Computed values

HSE06 on r2SCAN geometries run on gallium zinc oxide (amorphous, 1 Ga per 2 Zn), O atom (bonded to 1 Ga and 2 Zn; 2.88 Å from the defect) at interstitial H (charge -1; as a hydroxyl; nearest metals Ga at 2.4 Å, Ga at 2.6 Å, Zn at 2.6 Å, Zn at 2.8 Å and Zn at 3.0 Å) (remark: such values missed their lab check; a learned potential made the glass; metals trap two of the electrons, and in HSE06 such forms are almost never as stable as charge +1) finished: ¹⁷O quadrupole coupling constant (C_Q) = 5.21 MHz
HSE06 on r2SCAN geometries run on amorphous Ga-Zn oxide (Ga:Zn = 1:1), O atom (bonded to 2 Ga and 1 Zn at 1.83 to 2.07 Å), defect-free, quenched sample 6 (remark: such values missed their lab check; a learned potential made the glass) finished: ¹⁷O quadrupole coupling constant (C_Q) = 5.15 MHz
LAK on r2SCAN geometries run on gallium zinc oxide (amorphous, 2 Ga per 1 Zn), O atom (bonded to 2 Ga and 1 Zn; 1.60 Å from the defect) at interstitial H (charge +1; as a hydroxyl; nearest metals Ga at 2.3 Å, Zn at 2.4 Å, Ga at 2.5 Å, Ga at 2.5 Å and Zn at 2.6 Å) (remark: such values missed their lab check; a learned potential made the glass; the sign means little, as η is near 1) finished: ¹⁷O quadrupole coupling constant (C_Q) = -3.55 MHz
HSE06 on r2SCAN geometries run on indium zinc oxide (amorphous, 5 In per 1 Zn), O atom (bonded to 3 In at 2.10 to 2.13 Å), pristine structure from quench run 6 (remark: such values missed their lab check; a learned potential made the glass) finished: ¹⁷O quadrupole coupling constant (C_Q) = 4.51 MHz
HSE06 on r2SCAN geometries run on indium gallium oxide (amorphous, 3 In per 1 Ga), O atom (bonded to 3 In and 1 Ga at 2.05 to 2.16 Å), pristine structure from quench run 6 (remark: such values missed their lab check; a learned potential made the glass) finished: ¹⁷O quadrupole coupling constant (C_Q) = -1.87 MHz
LAK on r2SCAN geometries run on amorphous phase of In-Ga-Zn-O with 2:1:3 cation stoichiometry, O atom (bonded to 1 In, 1 Ga and 1 Zn; 3.71 Å from the defect) at an O vacancy (charge 0; the missing O was bonded to 1 Ga and 2 Zn; nearest metals Ga at 1.4 Å, Zn at 1.5 Å, Zn at 2.1 Å, Zn at 3.1 Å and In at 3.5 Å) (remark: such values missed their lab check; a learned potential made the glass) finished: ¹⁷O quadrupole coupling constant (C_Q) = 3.37 MHz
r2SCAN run on amorphous In-Ga oxide (In:Ga = 1:1), O atom (bonded to 2 In and 1 Ga; 2.91 Å from the defect) at an O vacancy holding two H (charge +2; as one H on metal and a hydroxyl; the missing O was bonded to 2 In and 1 Ga; nearest metals Ga at 1.8 Å, In at 2.3 Å, In at 2.9 Å, In at 3.7 Å and Ga at 3.7 Å) (remark: such values missed their lab check; a learned potential made the glass) finished: ¹⁷O quadrupole coupling constant (C_Q) = 5.01 MHz, quadrupolar asymmetry parameter ηQ = 0.26
r2SCAN run on indium gallium oxide (amorphous, 1 In per 5 Ga), O atom (bonded to 3 Ga at 1.82 to 1.89 Å) (the higher in coupling of 2 such), pristine structure from quench run 8 (remark: such values missed their lab check; a learned potential made the glass) finished: ¹⁷O quadrupole coupling constant (C_Q) = 6.07 MHz, quadrupolar asymmetry parameter ηQ = 0.19
r2SCAN run on indium gallium oxide (amorphous, 2 In per 1 Ga), O atom (bonded to 2 In and 1 Ga; 3.27 Å from the defect) at an O vacancy (charge 0; the missing O was bonded to 2 In and 1 Ga; nearest metals In at 1.7 Å, In at 1.9 Å, Ga at 2.0 Å, In at 3.6 Å and In at 3.8 Å) (remark: such values missed their lab check; a learned potential made the glass) finished: ¹⁷O quadrupole coupling constant (C_Q) = -2.27 MHz, quadrupolar asymmetry parameter ηQ = 0.70
HSE06 on r2SCAN geometries run on amorphous phase of In-Ga-Zn-O with 1:4:1 cation stoichiometry, O atom (bonded to 1 In and 2 Ga at 1.85 to 2.10 Å), pristine structure from quench run 5 (remark: such values missed their lab check; a learned potential made the glass) finished: ¹⁷O quadrupole coupling constant (C_Q) = 6.04 MHz
r2SCAN run on Ga2O3 with an amorphous structure, O atom (bonded to 3 Ga; 3.67 Å from the defect) at an O vacancy holding one H (charge -1; as H on metal; the missing O was bonded to 3 Ga; nearest metals Ga at 1.5 Å, Ga at 1.8 Å, Ga at 2.2 Å, Ga at 3.3 Å and Ga at 3.4 Å) (remark: such values missed their lab check; a learned potential made the glass; metals trap two of the electrons) finished: ¹⁷O quadrupole coupling constant (C_Q) = -5.62 MHz, quadrupolar asymmetry parameter ηQ = 0.77
r2SCAN run on indium zinc oxide (amorphous, 2 In per 1 Zn), O atom (bonded to 2 In and 2 Zn; to 3 In and 2 Zn without the defect; 3.63 Å from the defect) at an O vacancy holding one H (charge -1; as H on metal; the missing O was bonded to 3 In; nearest metals In at 1.8 Å, In at 2.1 Å, In at 2.7 Å, In at 3.5 Å and In at 3.6 Å) (remark: such values missed their lab check; a learned potential made the glass; it may ionize in a larger cell; metals trap two of the electrons, and in HSE06 such forms are almost never as stable as charge +1; the sign means little, as η is near 1) finished: ¹⁷O quadrupole coupling constant (C_Q) = 2.03 MHz, quadrupolar asymmetry parameter ηQ = 0.97
r2SCAN run on indium gallium oxide (amorphous, 1 In per 2 Ga), O atom (bonded to 2 In and 2 Ga; to 1 In and 2 Ga without the defect; 2.49 Å from the defect) at an O vacancy (charge 0; the missing O was bonded to 3 Ga; nearest metals Ga at 1.4 Å, Ga at 1.6 Å, Ga at 2.3 Å, In at 3.2 Å and In at 3.7 Å) (remark: such values missed their lab check; a learned potential made the glass; includes a lasting rearrangement of the glass) finished: ¹⁷O quadrupole coupling constant (C_Q) = 2.88 MHz, quadrupolar asymmetry parameter ηQ = 0.73
LAK on r2SCAN geometries run on amorphous phase of In-Ga-Zn-O with 1:3:6 cation stoichiometry, O atom (neighbours Ga at 1.84 Å (which has 4 O), Zn at 1.87 Å (4 O), Ga at 1.95 Å (3 O); 3.39 Å from the defect) at an O vacancy holding one H (charge -1; as H on metal; the missing O was bonded to 1 Ga and 3 Zn; nearest metals Zn at 1.9 Å, Zn at 2.0 Å, Ga at 2.1 Å, Zn at 2.7 Å and Ga at 2.8 Å) (remark: such values missed their lab check; a learned potential made the glass; metals trap two of the electrons, and in HSE06 such forms are almost never as stable as charge +1) finished: ¹⁷O quadrupole coupling constant (C_Q) = 4.52 MHz, quadrupolar asymmetry parameter ηQ = 0.41
LAK on r2SCAN geometries run on amorphous phase of In-Ga-Zn-O with 4:1:1 cation stoichiometry, O atom (bonded to 2 In and 1 Ga; 3.72 Å from the defect) at an O vacancy holding two H (charge +2; as one H on metal and a hydroxyl; the missing O was bonded to 3 In; nearest metals In at 2.1 Å, In at 2.1 Å, In at 2.2 Å, In at 3.0 Å and In at 3.5 Å) (remark: such values missed their lab check; a learned potential made the glass; the structure isn't a minimum in HSE06) finished: ¹⁷O quadrupole coupling constant (C_Q) = 4.50 MHz
LAK on r2SCAN geometries run on amorphous In-Ga-Zn oxide (In:Ga:Zn = 3:2:1), O atom (neighbours Ga at 1.82 Å (which has 4 O), Ga at 1.88 Å (5 O), In at 2.10 Å (6 O); 3.42 Å from the defect) at an O vacancy holding two H (charge 0; as two H on metals; the missing O was bonded to 3 In and 1 Ga; nearest metals In at 2.1 Å, Ga at 2.2 Å, In at 2.4 Å, In at 2.4 Å and Ga at 3.7 Å) (remark: such values missed their lab check; a learned potential made the glass; the sign means little, as η is near 1) finished: ¹⁷O quadrupole coupling constant (C_Q) = 3.43 MHz, quadrupolar asymmetry parameter ηQ = 0.96
r2SCAN run on amorphous phase of In-Ga-Zn-O with 2:3:1 cation stoichiometry, O atom (bonded to 2 In and 1 Ga; 3.96 Å from the defect) at an O vacancy holding one H (charge +1; as H on metal; the missing O was bonded to 2 In and 2 Ga; nearest metals Ga at 1.9 Å, Ga at 2.4 Å, In at 2.4 Å, In at 2.8 Å and In at 3.4 Å) (remark: such values missed their lab check; a learned potential made the glass) finished: ¹⁷O quadrupole coupling constant (C_Q) = 3.89 MHz, quadrupolar asymmetry parameter ηQ = 0.65
r2SCAN run on amorphous phase of In-Ga-Zn-O with 1:3:2 cation stoichiometry, O atom (bonded to 1 In and 2 Ga; 3.93 Å from the defect) at an O vacancy (charge 0; the missing O was bonded to 1 In, 2 Ga and 1 Zn; nearest metals In at 1.6 Å, Ga at 2.0 Å, Zn at 2.1 Å, Ga at 2.2 Å and Zn at 3.6 Å) (remark: such values missed their lab check; a learned potential made the glass) finished: ¹⁷O quadrupole coupling constant (C_Q) = 5.37 MHz, quadrupolar asymmetry parameter ηQ = 0.11
HSE06 on r2SCAN geometries run on indium zinc oxide (amorphous, 1 In per 5 Zn), O atom (bonded to 1 In and 3 Zn; 3.00 Å from the defect) at an O vacancy holding one H (charge -1; as H on metal; the missing O was bonded to 1 In and 3 Zn; nearest metals Zn at 1.9 Å, Zn at 2.0 Å, Zn at 2.1 Å, In at 2.6 Å and Zn at 3.1 Å) (remark: such values missed their lab check; a learned potential made the glass; metals trap two of the electrons, and in HSE06 such forms are almost never as stable as charge +1) finished: ¹⁷O quadrupole coupling constant (C_Q) = 2.58 MHz